DFT results

- ScYN<sub>2</sub> (P2/m, No. 10), P on the N site (site 2 of 4), on 1 of 12 sublattice sites: r2SCAN lattice parameter along the a axis 5.877 angstrom, b 3.369 angstrom, length of lattice vector c 8.289 angstrom, mean distance between the dopant and its 6 nearest neighbours 2.518 angstrom, relative variation of the volume per atom 4.808 %
- TaRuFeAl (F-43m), Co substituting for Fe, 1 in 8: r2SCAN lattice parameter along the a axis 6.029 angstrom, mean distance between the dopant and its 8 nearest neighbours 2.617 angstrom, relative variation of the volume per atom 0.286 %
- Sc<sub>2</sub>Y<sub>2</sub>BBr<sub>5</sub> (C2/m, No. 12), Se on the Br site (next to 3 Sc and 1 Y), on 1 of 15 sublattice sites: r2SCAN lattice parameter along the a axis 17.09 angstrom, b 3.824 angstrom, length of lattice vector c 8.117 angstrom, mean distance between the dopant and its 4 nearest neighbours 2.783 angstrom, relative variation of the volume per atom -0.922 %
- MgCd2HgSe4 (I-42m), Ga substituting for Mg, 12.5% Ga: r2SCAN lattice parameter along the a axis 6.099 angstrom, length of lattice vector c 12.21 angstrom, mean distance between the dopant and its 4 nearest neighbours 2.464 angstrom, relative variation of the volume per atom 0.203 %